We ran HSE06@PBE on the magnesium thallium indium hydride Mg2TlInH6 (P4/mmm) (biaxially strained by +3.6% in the (100) plane, cell otherwise fixed) and found that its calculated energy band gap is 0.82 eV.
When Rb3LiGe4 (Pnma) is calculated with PBE+D3(BJ), the calculated energy band gap is 0.95 eV.